Computed values

formula, symmetry, system, method, remark, result, experiment
BaAuAs, No. 194, "(0001)-oriented surface, terminated by half a layer of Ba, with AuAs beneath", r2SCAN+rVV10, -, tensile surface stress averaged over directions 0.5 N/m, -
monoclinic HfO2, P21/c, interstitial Cu, PBE0, -, metastable transition level above valence band (+1/0) 5.40 eV; metastable transition level above valence band (0/-1) 5.10 eV, -
kappa-Al2O3, -, -, r2SCAN meta-GGA, -, energy above hull 25 meV/atom; cohesive energy 6.42 eV/atom; density 3.77 g/cm³, "density 3.72 g/cm³ (κ); Al2O3 (rhombohedral, R-3c): cohesive energy 6.38 eV per atom (atomization enthalpy at 298 K, thermochemical cycle)"
TiRu4Al3, I4/mmm, "(101) surface, ending in half a plane of Ru over Ti and, on the other side, ending in half a plane of Ru over Al, Ru, Al, Ru and Al", r2SCAN meta-GGA, -, mean surface energy 2.87 J/m²; mean tensile surface stress averaged over directions 2.3 N/m, -
T-YTaO4, No. 88, Y_Ta defect, HSE06 hybrid DFT, further charges may be stable, transition level above valence band (0/-2) 1.31 eV; transition level below conduction band (0/-2) 4.75 eV, -
tetragonal LaOF, No. 129, "Hf_La defect, in the growth that favours it most", r2SCAN with HSE06 band edges, -, formation energy with Fermi level at valence band top (charge +1) -3.11 eV; formation energy with Fermi level at valence band top (charge 0) 1.63 eV; formation energy with Fermi level at valence band top (charge -1) 6.50 eV, -
C16H36Ag2N4O5, No. 5, "(10-1)-oriented surface, terminated by H (out of 3 H), with H (out of CH3O), C, CH2O (out of CH3O), 2 H, 2 H (out of 3 H) and O beneath, from the bulk band edges", HSE06 hybrid DFT, -, ionization potential 5.82 eV, -
Na3AgO2, No. 72, "V_O defect, in the growth that favours it most", r2SCAN with HSE06 band edges, further charges may be stable, formation energy with Fermi level in mid gap 2.23 eV, -
CaV2O6, No. 12, "(111)-oriented surface, O-terminated, with O and O beneath", r2SCAN meta-GGA, -, theoretical gap at face 3.01 eV, -
β-ZrNBr, -, V_N defect, DD-RSH-CAM, further charges may be stable, transition level above valence band (+3/+2) 0.77 eV; transition level below conduction band (+3/+2) 2.13 eV; transition level above valence band (+2/+1) 1.17 eV; transition level below conduction band (+2/+1) 1.73 eV, -
rutile SnO2, -, "Ar_i migration, q = 0", HSE06 hybrid DFT, -, migration barrier (along [0 0 1]) 0.21 eV, -
MnPdSi, No. 189, "(10-10)-oriented surface, Mn-terminated, with Si beneath", r2SCAN meta-GGA, -, moment within spheres of topmost atoms (Mn) 3.89 μB, -
Sc3CuO, Cmcm, "(001) surface, ending in half a plane of O over Sc", r2SCAN meta-GGA, -, work function 3.22 eV, -
orthorhombic perovskite ScAlO3, -, "Sc_Al defect, in the growth that favours it most", r2SCAN with HSE06 band edges, -, formation energy with Fermi level at valence band top (charge 0) 1.32 eV; formation energy with Fermi level at valence band top (charge -1) 7.22 eV; formation energy with Fermi level at valence band top (charge -2) 13.47 eV, -
VMnNiPt, No. 47, "(100)-oriented surface, MnNi-terminated, with VPt beneath", r2SCAN meta-GGA, -, work function 4.04 eV, -
cubic ZrOS, -, Zr_i defect, HSE06 hybrid DFT, -, transition level above valence band (+4/+3) 0.97 eV; transition level below conduction band (+4/+3) 2.57 eV; transition level above valence band (+3/+2) 1.74 eV; transition level below conduction band (+3/+2) 1.80 eV; transition level above valence band (+2/+1) 2.64 eV; transition level below conduction band (+2/+1) 0.90 eV, -